{"formula": "adsorbed HI on Rh(111) with preadsorbed Cl at 6.0 atoms/nm²", "case": "lateral cell area: 1.01 nm²", "xc": "r2SCAN+rVV10//rev-vdW-DF2", "remark": "the same calculation in rev-vdW-DF2 missed its lab check on clean surfaces; the slab's lower magnetic state isn't used", "adsorption energy (negative if bound) [eV]": -0.94}
{"formula": "MeOH adsorbed on α-cristobalite SiO2(101) with 4.9 NH2 per nm²", "case": "coverage 0.61 per nm², intact", "xc": "rev-vdW-DF2//r2SCAN+rVV10", "remark": "not checked against measurements; the surface is metastable, as it has a lower form", "adsorption energy (negative if bound) [eV]": -0.55}
{"formula": "BCl3 adsorbed on fluorinated α-Al2O3(1-102), with 8.2 terminal F and 8.2 bridging F per nm²", "case": "coverage 0.82 per nm², intact", "xc": "r2SCAN+rVV10", "remark": "not checked against measurements; the surface is metastable, as it has a lower form; a bond of the surface opens", "adsorption energy (negative if bound) [eV]": -0.71}
{"formula": "Mo((CH3)3CN)2(N(CH3)2)2 adsorbed on Mo(110) precovered with 5.7 CH3 per nm²", "case": "lateral cell area: 1.75 nm²", "xc": "rev-vdW-DF2", "remark": "this method missed its lab check on clean surfaces", "adsorption energy (negative if bound) [eV]": -0.83}
{"formula": "PH3 bound to the silicon-terminated (10-11) face of hexagonal-phase MoSi2", "xc": "rev-vdW-DF2", "remark": "this method missed its lab check", "adsorption energy (negative if bound) [eV]": -1.01}
{"formula": "hexafluorobutadiene adsorbed on Si0.5Ge0.5(100)-(2×1), with one Cl on each dimer atom", "case": "coverage 0.82 per nm², intact", "xc": "HSE06-D3//r2SCAN+rVV10", "remark": "not checked against measurements; one random arrangement of the alloy", "adsorption energy (negative if bound) [eV]": -0.27}
{"formula": "HBr(ads) on bare monoclinic-phase WO3(001)", "case": "non-dissociative adsorption, θ = 0.92 nm⁻²", "xc": "ωB97M-V//r2SCAN+rVV10", "remark": "not checked against measurements; at best metastable, as a reacted form is lower in r2SCAN+rVV10", "adsorption energy (negative if bound) [eV]": -0.49}
{"formula": "atomic F adsorbed on Ir(211) precovered with 12.8 F per nm²", "case": "1.09 nm² cell", "xc": "optB88-vdW//rev-vdW-DF2", "remark": "the same calculation in rev-vdW-DF2 missed its lab check on clean surfaces", "adsorption energy (negative if bound) [eV]": -3.36, "change in adsorption energy from the clean surface (positive if weaker) [eV]": 0.85}